ωB97M-V//r2SCAN+rVV10 run on OH-terminated amorphous Al2O3 (7.2 OH nm⁻²), reaction acetone → acetone* (bound by its C and its O), supercell area of 1.11 nm² (remark: r2SCAN+rVV10 missed its lab check on barriers; a lower path may exist; one patch of a glass that a learned potential made; the slab has a lower form) finished: transition-state energy referenced to the reactants at infinite separation = 0.04 eV
ωB97M-V//r2SCAN+rVV10 run on non-crystalline Si3N4 with 4.3 surface NH2 and 4.3 surface NH per square nanometer, reaction [C2H3O2]* + HfI4 → I* + [C2H3O2]HfI3 at a full inhibitor layer of acetic acid (bound by AcOH + NH2* → C2H3O2* + NH3; 4.3 per nm²), less one molecule per cell,, supercell area of 1.16 nm² (remark: not checked against measurements; its edge-sharing tetrahedra may be unusually reactive; one patch of a glass that a learned potential made; the slab has a lower form) finished: transition-state energy referenced to the reactants at infinite separation = 0.48 eV, barrier height measured from the adsorbed state = 2.73 eV, energy of the adsorbed products relative to the separated reactants = -0.96 eV, reaction energy from the separated reactants to the separated products = 0.11 eV
ωB97M-V//r2SCAN+rVV10 run on OH-terminated amorphous Ta2O5 (4.7 OH nm⁻²), reaction Ru(tmm)(CO)3 → Ru(tmm)(CO)2* + CO (Ru(tmm)(CO)3 = tricarbonyl(trimethylenemethane)ruthenium) at a full inhibitor layer of butanethiol (bound by BuSH + OH* → C4H9S* + H2O; 3.1 per nm²), less one molecule per cell,, supercell area of 1.27 nm² (remark: not checked against measurements; an unconfirmed saddle; one patch of a glass that a learned potential made; the slab has a lower form) finished: transition-state energy referenced to the reactants at infinite separation = 1.20 eV, barrier height measured from the adsorbed state = 2.25 eV, ΔE‡ shift of the TS level by the inhibitor (inhibited − uninhibited, best site on each) = 0.56 eV
optB88-vdW//r2SCAN+rVV10 run on clean (100) surface of TiN, reaction [C4H9S]* + SiH2I2 → I* + [C4H9S]SiH2I* at a full inhibitor layer of butanethiol (bound by BuSH → C4H9S* + ½ H2; 5.6 per nm²), less one molecule per cell,, supercell area of 1.78 nm² (remark: not checked against measurements; other bonds change too; the reference layer relaxed to a lower form) finished: transition-state energy referenced to the reactants at infinite separation = 0.81 eV, barrier height measured from the adsorbed state = 1.36 eV, energy of the adsorbed products relative to the separated reactants = 0.16 eV
r2SCAN+rVV10 run on OH-terminated amorphous SiO2 (4.1 OH nm⁻²), reaction O-H* + Ru(tmm)(CO)3 → O-Ru(CO)3(tmm·H)* (Ru(tmm)(CO)3 = tricarbonyl(trimethylenemethane)ruthenium) at a full inhibitor layer of tris(dimethylamino)(methyl)silane (bound by SiMe(NMe2)3 + H* → SiC5H15N2* + C2H7N; 1.4 per nm²), supercell area of 1.45 nm² (remark: not checked against measurements; from a constrained structure, not a true saddle; one patch of a glass that a learned potential made; the slab has a lower form) finished: transition-state energy referenced to the reactants at infinite separation = 0.87 eV, barrier height measured from the adsorbed state = 1.50 eV, ΔE‡ shift of the TS level by the inhibitor (inhibited − uninhibited, best site on each) = 0.70 eV
optB88-vdW//r2SCAN+rVV10 run on bare C54-TiSi2(001), reaction hexyne → C6H9* + H* (by C-H scission; hexyne = 3-hexyne), 1.57 nm² cell (remark: r2SCAN+rVV10 missed its lab check on barriers; the slab has a lower form) finished: transition-state energy referenced to the reactants at infinite separation = -2.09 eV
rev-vdW-DF2//r2SCAN+rVV10 run on clean Cu(111), reaction Ru(tmm)(CO)3 → Ru(CO)3* + tmm* (Ru(tmm)(CO)3 = tricarbonyl(trimethylenemethane)ruthenium) at a full inhibitor layer of aniline (bound by aniline → C6H6N* + ½ H2; 5.4 per nm²), less one molecule per cell,, supercell area of 1.48 nm² (remark: not checked against measurements; the top may be a constrained point on the way into the layer) finished: transition-state energy referenced to the reactants at infinite separation = 2.61 eV, barrier height measured from the adsorbed state = 3.03 eV, ΔE‡ shift of the TS level by the inhibitor (inhibited − uninhibited, best site on each) = 2.61 eV
r2SCAN+rVV10 run on clean Ru(0001), reaction [C4H9S]* + Hf(MeCp)2Me(OMe) → Me* + [C4H9S]Hf(MeCp)2(OMe) (Hf(MeCp)2Me(OMe) = methoxo(methyl)bis(methylcyclopentadienyl)hafnium) at a full inhibitor layer of butanethiol (bound by BuSH → C4H9S* + ½ H2; 5.7 per nm²), supercell area of 1.57 nm² (remark: not checked against measurements; an inhibitor lifts off the surface, over an unknown barrier; from a constrained structure, not a true saddle) finished: transition-state energy referenced to the reactants at infinite separation = 6.27 eV, barrier height measured from the adsorbed state = 6.87 eV
PBE0-D3(BJ) on r2SCAN+rVV10 geometries run on amorphous GeS2, reaction Ge-S + HF → Ge-F + H-S of one molecule with one Ge-S bond, mean over 3 typical bonds (remark: barely checked against measurements; a learned potential made the glass; probably about 0.2 eV too low, to judge by coupled cluster on molecules) finished: ΔE‡ (relative to the separated gas molecule and glass) = 1.17 eV, barrier height from the molecule's lowest-energy configuration adjacent to the bond = 1.19 eV
r2SCAN+rVV10 run on amorphous SiOCN network in which 11% of the atoms are hydrogen (simulation cell Si40O40N18C10H14), reaction Si-O + H2O → Si-OH + H-O of one molecule with one Si-O bond, attack on Si bonded to 2 O and 2 N, cleaving one 1.65 Å bond to O that bridges 2 Si at 134°, site chosen for low TS energy (remark: barely checked against measurements; the glass is a bond-switching model; probably about 0.2 eV too low, to judge by coupled cluster on molecules) finished: ΔE‡ (relative to the separated gas molecule and glass) = 0.23 eV, barrier height from the molecule's lowest-energy configuration adjacent to the bond = 0.88 eV
rev-vdW-DF2 on r2SCAN+rVV10 geometries run on a-SiCN:H with 39 at.% H (modeled as Si36N22C28H54), reaction Si-C + H2O → Si-OH + H-C of one molecule with one Si-C bond, minimum encountered when sampling such bonds (remark: barely checked against measurements; the glass is a bond-switching model; probably about 0.2 eV too low, to judge by coupled cluster on molecules) finished: ΔE‡ (relative to the separated gas molecule and glass) = 0.63 eV
r2SCAN on r2SCAN+rVV10 geometries run on hydrogenated amorphous silicon carbonitride (SiCN:H) with 21% H (modelled as Si46N32C26H28), reaction Si-H + H2O → Si-OH + H2 of one molecule with one Si-H bond, at one 1.49 Å bond picked for a low transition state and for a low product, with the attacked Si bonded to 1 H and 3 N, and the leaving H to 1 Si (remark: barely checked against measurements; the glass is a bond-switching model; this glass's gap and easiest reactions may be those of defects; probably about 0.2 eV too low, to judge by coupled cluster on molecules) finished: ΔE‡ (relative to the separated gas molecule and glass) = 0.98 eV, barrier height from the molecule's lowest-energy configuration adjacent to the bond = 1.47 eV
r2SCAN+rVV10 run on organosilicate glass (SiCOH) with two methyl groups to three Si (modelled as Si27C18O45H54), reaction Si-O + HBr → Si-Br + H-O of one molecule with one Si-O bond, lowest found in a search over such bonds (remark: barely checked against measurements; the glass is a bond-switching model; probably about 0.2 eV too low, to judge by coupled cluster on molecules) finished: ΔE‡ (relative to the separated gas molecule and glass) = 0.72 eV
optB88-vdW//r2SCAN+rVV10 run on OH-terminated amorphous HfO2 (6.7 OH nm⁻²), reaction Hf(NMe2)4 → HfC8H24N4(H)* (in which the surface's O-H bond parts, with what it took from the surface in brackets; Hf(NMe2)4 = tetrakis(dimethylamido)hafnium) at a full inhibitor layer of methoxytrimethylsilane (bound by SiMe3(OMe) + H* → SiC3H9* + CH4O; 2.5 per nm²), less one molecule per cell,, supercell area of 1.19 nm² (remark: not checked against measurements; from a constrained structure, not a true saddle; one patch of a glass that a learned potential made) finished: transition-state energy referenced to the reactants at infinite separation = -0.99 eV, barrier height measured from the adsorbed state = 0.27 eV, ΔE‡ shift of the TS level by the inhibitor (inhibited − uninhibited, best site on each) = 1.28 eV
rev-vdW-DF2 on r2SCAN+rVV10 geometries run on Si-rich a-SiN:H with 13 at.% H (Si52N56H16 model), reaction Si-H + HF → Si-F + H2 of one molecule with one Si-H bond, scissile bond 1.47 Å, one site picked for a low-lying TS, Si reaction center bound to 1 H and 3 N, departing H bound to 1 Si (remark: barely checked against measurements; the glass is a bond-switching model; probably about 0.2 eV too low, to judge by coupled cluster on molecules; the highest of 2 saddles; the H passes by way of another atom) finished: ΔE‡ (relative to the separated gas molecule and glass) = 0.98 eV, barrier height from the molecule's lowest-energy configuration adjacent to the bond = 0.05 eV
rev-vdW-DF2//r2SCAN+rVV10 run on bare W(110), reaction Hf(NEtMe)4 → C12H31HfN4* + H* (by C-H scission; Hf(NEtMe)4 = tetrakis(ethylmethylamido)hafnium) at a full inhibitor layer of ethanol (bound by EtOH → C2H5O* + ½ H2; 6.7 per nm²), 1.48 nm² cell (remark: not checked against measurements; an unconfirmed saddle; the inhibitors move aside, over an unknown barrier) finished: transition-state energy referenced to the reactants at infinite separation = 2.05 eV, barrier height measured from the adsorbed state = 2.70 eV, ΔE‡ shift of the TS level by the inhibitor (inhibited − uninhibited, best site on each) = 4.87 eV
rev-vdW-DF2 on r2SCAN+rVV10 geometries run on AlN (amorphous), reaction Al-N + H2 → Al-H + H-N of one molecule with one Al-N bond, reaction at one typical 1.9 Å bond, where the attacked Al has 4 N ligands and the departing N binds 4 Al at 112°, 116° and 121° to that bond (remark: barely checked against measurements; a learned potential made the glass; probably about 0.2 eV too low, to judge by coupled cluster on molecules; the search is unsure in glasses with a metal; the attacked bond doesn't fully break) finished: ΔE‡ (relative to the separated gas molecule and glass) = 2.39 eV, barrier height from the molecule's lowest-energy configuration adjacent to the bond = 1.19 eV
r2SCAN+rVV10 run on PSG with a 1:8 P:Si atomic ratio (modeled as Si32P4O74), reaction Si-O + HCl → Si-Cl + H-O of one molecule with one Si-O bond, minimum encountered when sampling such bonds (remark: barely checked against measurements; the glass is a bond-switching model; probably about 0.2 eV too low, to judge by coupled cluster on molecules) finished: ΔE‡ (relative to the separated gas molecule and glass) = 0.58 eV
HSE06-D3(BJ)//r2SCAN+rVV10 run on OH-terminated amorphous TiO2 (4.1 OH nm⁻²), reaction O-H* + HfCl4 → O-HfCl3* + HCl at a full inhibitor layer of aniline (bound by aniline + OH* → C6H6N* + H2O; 2.7 per nm²), less one molecule per cell,, supercell area of 1.46 nm² (remark: not checked against measurements; one patch of a glass that a learned potential made) finished: transition-state energy referenced to the reactants at infinite separation = -1.76 eV, barrier height measured from the adsorbed state = 0.99 eV, ΔE‡ shift of the TS level by the inhibitor (inhibited − uninhibited, best site on each) = -0.09 eV, energy of the adsorbed products relative to the separated reactants = -1.78 eV, reaction energy from the separated reactants to the separated products = -1.42 eV
r2SCAN on r2SCAN+rVV10 geometries run on organosilicate glass (SiCOH) with one methyl group to each Si (modelled as Si22C22O33H66), reaction Si-O + HCl → Si-Cl + H-O of one molecule with one Si-O bond, at one 1.65 Å bond picked for a low product, with the attacked Si bonded to 3 O and 1 C, and the leaving O to 2 Si at an angle of 128° to the bond (remark: barely checked against measurements; the glass is a bond-switching model; probably about 0.2 eV too low, to judge by coupled cluster on molecules) finished: ΔE‡ (relative to the separated gas molecule and glass) = 1.28 eV, barrier height from the molecule's lowest-energy configuration adjacent to the bond = 1.27 eV
PBE0-D3(BJ) on r2SCAN+rVV10 geometries run on amorphous SiO2 network averaging 1/6 OH group per Si atom (model stoichiometry Si36O75H6), reaction Si-OH + H2 → Si-H + H2O of one molecule with one Si-OH bond, single typical site, bond length 1.61 Å, target Si coordination: 4 O, leaving O coordination: 1 H and 1 Si, angle to the bond at O: 127° (remark: barely checked against measurements; the glass is a bond-switching model; probably about 0.2 eV too low, to judge by coupled cluster on molecules) finished: ΔE‡ (relative to the separated gas molecule and glass) = 2.34 eV, barrier height from the molecule's lowest-energy configuration adjacent to the bond = 2.48 eV
rev-vdW-DF2//r2SCAN+rVV10 run on bare CoSi2(111), ending in a Si-Co-Si trilayer, reaction MoO2Cl2 → MoOCl2* + O*, 1.10 nm² cell (remark: r2SCAN+rVV10 missed its lab check on barriers; a higher saddle may lie on the way; other bonds change too) finished: transition-state energy referenced to the reactants at infinite separation = -1.98 eV